Computed values

At the DFT (r2SCAN) level, Sc4InN5 (I4/m, tetragonal) shows a theoretical smallest direct gap of 1.840 eV.

At the DD-RSH-CAM level, C4H3P3 (Pc, monoclinic) shows a theoretical smallest direct gap of 3.792 eV.